DFT results

With HSE06 on r²SCAN geometries, we obtain for an O atom (bonded to 2 In, 1 Ga and 1 Zn at 1.89 to 2.22 Å) in amorphous InGaZnO₄ (melt-quench model no. 7, without defects) (remark: such values missed their lab check; a learned potential made the glass) a C_Q(¹⁷O) of -3.61 MHz.